According to transition-state theory on r²SCAN+rVV10, the reaction O-H* + Ru(EtCp)2 → O-Ru(EtCp)* + EtCpH (Ru(EtCp)2 = bis(ethylcyclopentadienyl)ruthenium) at a full inhibitor layer of benzoic acid (bound by PhCOOH + OH* → C7H5O2* + H2O; 0.7 per nm²) on methylated amorphous SiO2 with 2.8 × 10¹⁴ Si-CH3/cm² and 1.4 × 10¹⁴ OH/cm² (SiOCH model) (1.45 nm² cell, gas at 10 Pa) (remark: not checked against measurements; an unconfirmed saddle; one patch of a glass that a learned potential made; the slab may have a lower form; with estimated vibrations) has a Arrhenius activation energy of the reaction from the adsorbed state (250 °C) of 2.35 eV, a log10 of the prefactor of the reaction from the adsorbed state in s⁻¹ (250 °C) of 13.2, a log10 of the rate constant of the reaction from the adsorbed state in s⁻¹ (250 °C) of -9.5, a log10 of the reverse rate constant in s⁻¹ (250 °C) of 8.4 and a log10 of the reaction probability per collision (250 °C) of -22.9.
At the transition-state theory on r²SCAN+rVV10 level, the reaction N-H* + Ru(EtCp)2 → N-Ru(EtCp)* + EtCpH (Ru(EtCp)2 = bis(ethylcyclopentadienyl)ruthenium) at a full inhibitor layer of HCOOH (bound by HCOOH + NH2* → CHO2* + NH3; 4.3 per nm²), less one molecule per cell, on a-Si3N4 with an areal density of 4.3 per nm² for NH2 and 4.3 per nm² for NH (1.16 nm² cell, gas at 10 Pa) (remark: not checked against measurements; an unconfirmed saddle; crowded by its periodic images; its edge-sharing tetrahedra may be unusually reactive; one patch of a glass that a learned potential made; the slab has a lower form; with estimated vibrations) shows a Arrhenius activation energy of the reaction from the adsorbed state (250 °C) of 2.84 eV, a log10 of the prefactor of the reaction from the adsorbed state in s⁻¹ (250 °C) of 12.9 and a log10 of the rate constant of the reaction from the adsorbed state in s⁻¹ (250 °C) of -14.4.
At the transition-state theory on r²SCAN+rVV10 level, the reaction SiH3(nBu) → SiH2(nBu)* + H* (SiH3(nBu) = butylsilane) on bare TiN(100) (1.16 nm² cell, gas at 10 Pa) (remark: this method missed its lab check on sticking probabilities) shows a Arrhenius activation energy of the reaction from the adsorbed state (250 °C) of 1.01 eV, a log10 of the prefactor of the reaction from the adsorbed state in s⁻¹ (250 °C) of 14.5, a log10 of the rate constant of the reaction from the adsorbed state in s⁻¹ (250 °C) of 4.7, a log10 of the reverse rate constant in s⁻¹ (250 °C) of 8.7 and a log10 of the reaction probability per collision (250 °C) of -3.2.
According to transition-state theory on optB88-vdW//r²SCAN+rVV10, the reaction MoCl5 → MoCl4* + Cl* on bare (110) face of tungsten (1.13 nm² cell, gas at 10 Pa) (remark: r2SCAN+rVV10 missed its lab check on sticking probabilities; a lower, reacted state exists) has a Arrhenius activation energy of the reaction from the adsorbed state (250 °C) of 0.05 eV, a log10 of the rate constant of the reaction from the adsorbed state in s⁻¹ (250 °C) of 12.0, a log10 of the reverse rate constant in s⁻¹ (250 °C) of 11.0 and a log10 of the forward rate per site in s⁻¹, ignoring the reverse reaction (250 °C) of 4.1.
At the transition-state theory on HSE06-D3(BJ)//r²SCAN+rVV10 level, the reaction O-H* + MoCl5 → O-MoCl4* + HCl at a full inhibitor layer of dichlorodimethylsilane (bound by SiMe2Cl2 + H* → SiC2H6Cl* + HCl; 3.6 per nm²), less one molecule per cell, on amorphous Al2O3 surface with an OH density of 7.2 nm⁻² (1.11 nm² cell, gas at 10 Pa) (remark: not checked against measurements; one patch of a glass that a learned potential made; the slab has a lower form; with estimated vibrations) shows a Arrhenius activation energy of the reaction from the adsorbed state (400 °C) of 1.10 eV, a log10 of the rate constant of the reaction from the adsorbed state in s⁻¹ (400 °C) of 3.5, a log10 of the reverse rate constant in s⁻¹ (400 °C) of 10.0 and a log10 of the reaction probability per collision (400 °C) of -7.7.
According to transition-state theory on rev-vdW-DF2//r²SCAN+rVV10, the reaction SiH2(NEt2)2 → SiH(NEt2)2* + H* (SiH2(NEt2)2 = bis(diethylamino)silane) at a full inhibitor layer of aniline (bound by aniline → C6H6N* + ½ H2; 1.9 per nm²) on bare Ru(0001) (1.57 nm² cell, gas at 10 Pa) (remark: not checked against measurements; with estimated vibrations) has a Arrhenius activation energy of the reaction from the adsorbed state (250 °C) of 0.04 eV, a log10 of the rate constant of the reaction from the adsorbed state in s⁻¹ (250 °C) of 12.7, a log10 of the reverse rate constant in s⁻¹ (250 °C) of 12.0 and a log10 of the reaction probability per collision (250 °C) of 0.0.
At the transition-state theory on optB88-vdW//r²SCAN+rVV10 level, the reaction Mo(NMe2)4 → C8H23MoN4* + H* (by C-H scission; Mo(NMe2)4 = tetrakis(dimethylamido)molybdenum) on bare (111) face of copper (0.88 nm² cell, gas at 10 Pa) (remark: r2SCAN+rVV10 missed its lab check on sticking probabilities; crowded by its periodic images; with estimated vibrations) shows a Arrhenius activation energy of the reaction from the adsorbed state (250 °C) of 0.63 eV, a log10 of the rate constant of the reaction from the adsorbed state in s⁻¹ (250 °C) of 7.7, a log10 of the reverse rate constant in s⁻¹ (250 °C) of 10.7 and a log10 of the reaction probability per collision (250 °C) of -1.2.
At the transition-state theory on r²SCAN+rVV10 level, the reaction NH2* + aniline → NHPh* + NH3 on aminated monoclinic HfO2(001), with 3.8 bridging NH2 and 3.8 bridging OH per nm² (1.06 nm² cell, gas at 10 Pa) (remark: this method missed its lab check on sticking probabilities; the slab has a lower form) shows a Arrhenius activation energy of the reaction from the adsorbed state (250 °C) of 0.77 eV, a log10 of the prefactor of the reaction from the adsorbed state in s⁻¹ (250 °C) of 13.0, a log10 of the rate constant of the reaction from the adsorbed state in s⁻¹ (250 °C) of 5.6, a log10 of the reverse rate constant in s⁻¹ (250 °C) of 12.5 and a log10 of the reaction probability per collision (250 °C) of -3.6.